- Heusler TiRu2Al in Fm-3m: PBEsol heat of formation -0.74 eV per atom
- CaY2InO in P4/mmm: r2SCAN heat of formation -1.60 eV per atom
- Co2W in #63: LDA electronic density of states near the Fermi level (within about 0.2 eV) 1.039 states/eV per atom
- Ti3Cu2 in I4/mmm, at 4 GPa: r²SCAN+SOC mean atomic volume 14.3 Å^3/atom